## orthorhombic NaO in Immm, No. 71, -2.4% biaxial strain parallel to (010)
HSE06@PBE results
calculated band gap: 3.81 eV

## orthorhombic NaBF4
DFT-PBE results
mean electron effective mass: 0.64 m_e